| Formula | System | Method | Remark | Result |
|---|---|---|---|---|
| bare Mo(110) | reaction SiH2Cl* → SiH2* + Cl* (further dissociation; following SiH2Cl2 → SiH2Cl* + Cl*; the grafted Si is bonded to three Mo of the surface), 1.12 nm² cell | rev-vdW-DF2//r²SCAN+rVV10 | not checked against measurements | reaction energy ΔE -0.51 eV; reaction energy to the product, at the best site found -0.89 eV |
| reaction Ru(C6H6)(chd)* + O* → Ru(cyclo[CCHCHCHCHCH])(chd)* + OH* on Ru(10-15) | chd: 1,3-cyclohexadiene | rev-vdW-DF2 | this method puts whole depositions too far uphill | ΔE<sub>rxn</sub> (species adsorbed separately) -1.55 eV |